We ran PET-OMAD-S (machine-learned potential) on tetragonal IrCu8 (I4/mmm) and found that its E_f is 0.04 eV/atom.
When Ni2AgCuAl6 (P3m1) is calculated with DFT (PBEsol) (remark: without LO-TO splitting), the ω_max(Γ) is 381 1/cm.
We ran hybrid DFT (HSE06) on a neutral N vacancy (site 4 of 5) in Hf3Zr3CN5 (Pmm2) (24-atom cell, from the pure elements) (remark: doubtful: it includes the strain energy of another functional's geometry) and found that its ΔE_f is 3.41 eV.
We ran r2SCAN+rVV10 on neutral F_i in monoclinic RaMn2O3 (C2/m) (36-atom cell) and found that its net spin magnetic moment per cell is 1 μ_B and its max. atomic spin moment m_s is 4.216 μ_B.
We ran DFT (r2SCAN) on a neutral O vacancy (site 5 of 8) in Mg3In2SnO8 (Cm) (28-atom cell, from the pure elements) and found that its ΔE_f is 4.79 eV.
When B_Sn in 4H-stannic sulfide (1 in 8) is calculated with rev-vdW-DF2 (remark: doubtful: it includes the strain energy of another functional's geometry), the ΔE_sub is 2.62 eV.
When SrPtPd2As (C2/m) is calculated with DFT (r2SCAN), the a is 8.420 Å, the b-axis lattice constant is 8.421 Å and the c is 5.524 Å.
We ran HISS on a neutral Ga vacancy (site 2 of 3) in MgLa2Au3Ga4 (P-4m2) (30-atom cell) and found that its DOS within ~0.4 eV of E_F is 0.418 states/eV per atom.
We ran PET-OMat-S (machine-learned potential) on the (010) facet of monoclinic CaLa2Ni4Ga2 (C2/m) (8.3 Å film) and found that its surface energy is 1.05 J/m².
We ran hybrid DFT (HSE06) on the (010) facet of monoclinic Mg2Nb2O7 (C2/m) (13.1 Å film) and found that its ⟨d_NN⟩ is 1.874 Å, its slab thickness between the outermost nuclei is 11.93 Å and its separation of the closest pair of atoms is 1.808 Å.
When a neutral Sn vacancy in Hf2Ni9Sn (P4/mmm) (48-atom cell) is calculated with DFT (PBEsol), the DOS within ~0.4 eV of E_F is 0.840 states/eV per atom.
When a neutral La-on-Ag antisite in La2AgGa2 (C2/m) (30-atom cell, from the pure elements) is calculated with DFT (PBEsol), the ΔE_f is 0.86 eV.
We ran DFT (LDA) on neutral V_Zn (next to 2 S and 2 Se) in tetragonal Cd3Zn3S4Se2 (P-4m2) (24-atom cell, from the pure elements) (remark: doubtful: it includes the strain energy of another functional's geometry) and found that its ΔE_f is 3.68 eV.
We ran MACE-MPA-0 (machine-learned potential) on the (010) facet of orthorhombic TaW2Mo (Imm2) (9.0 Å film) and found that its surface energy is 3.07 J/m².
When neutral V_Fe in rhombohedral Mn2FeTaO6 (R3) (40-atom cell, from the pure elements) is calculated with MS-B86bl (remark: doubtful: it includes the strain energy of another functional's geometry), the ΔE_f is 0.86 eV.
We ran optB88-vdW on neutral N_i in cubic Ag4BiSb (F-43m) (24-atom cell) and found that its DOS within ~0.4 eV of E_F is 0.351 states/eV per atom.
When the (10-11) surface of PbMn2Cl6 (P-31m) (12.4 Å film) is calculated with HSE12s, the total magnetic moment per atom is 1.11 Bohr magnetons per atom.
When the (11-20) surface of Cr2TaNbC4 (R-3m) (4.6 Å film) is calculated with DFT (r2SCAN), the E_vac − E_F is 4.37 eV.
We ran r2SCAN+SOC on neutral V_Te in orthorhombic CuAlSeTe (I212121) (32-atom cell, from the pure elements) (remark: doubtful: it includes the strain energy of another functional's geometry) and found that its ΔE_f is 3.06 eV.
When trigonal SnPt4S3Se7 (P3m1) is calculated with rVV10, the DOS within ~0.4 eV of E_F is 0.233 states/eV per atom.
We ran DFT (r2SCAN) on Ca_Mg in cubic MgRh2 (Fd-3m) (1 in 8) and found that its ΔE_sub is -0.55 eV.
When neutral V_In (site 2 of 2) in monoclinic Sc3In3Ga2N8 (C2/m) (48-atom cell) is calculated with OFR2 (remark: doubtful: the moment doesn't fit the electron count, so bands are partly filled on this k-mesh), the net spin magnetic moment per cell is 2.548 μ_B and the max. atomic spin moment m_s is 0.288 μ_B.
We ran DFT (PBEsol) on a neutral Ni vacancy in Hf2RhNiCu2Al2 (P-4m2) (32-atom cell) and found that its DOS within ~0.4 eV of E_F is 0.536 states/eV per atom.
When a neutral Ge vacancy (site 6 of 8) in Sn5Ge8Si (Cm) (42-atom cell) is calculated with BEEF-vdW, the DOS within ~0.4 eV of E_F is 0.189 states/eV per atom.